N on O's site near the interface of amorphous Al2O3 on amorphous InGaZn4O7, 6.4 Å into the amorphous InGaZn4O7 from interface 1 / HSE (remark: one site in one model; a metastable level; the glass itself may hold the carrier; this method missed its lab check) / transition level above valence band of amorphous InGaZn4O7 (0/-1) 0.92 eV
an O vacancy with added N near the interface of amorphous HfO2 on amorphous InGaZn4O7, 1.0 Å into the amorphous HfO2 from interface 1 / TASK (remark: one site in one model; includes a wider rearrangement of the stack; the same calculation in HSE06 missed its lab check) / transition level above valence band of amorphous InGaZn4O7 (+2/+1) 1.09 eV / transition level above valence band of amorphous InGaZn4O7 (+1/-1) 1.12 eV